Computed values

BaAl₆Ge₂ (No. 123), wavelength: 532, thickness: 10 by PBEsol => CIELAB chroma C*_ab 4, fraction of incident solar radiation absorbed by a flat surface 29 %, daylight transmittance at a film thickness of 10 nm 9 %, hyperbolic bandwidth 0.00 eV, difference in %R between polarizations (λ = 532 nm) 3 points
Os2Ag3Al3 (P4/mmm) by r2SCAN => V/N 15.1 Å³/atom